DFT results

Q: What does DFT (r2SCAN) give for monoclinic GdNpO5 [C2/c]?
A: The maximum spin moment within an atomic sphere is 6.86 Bohr magnetons.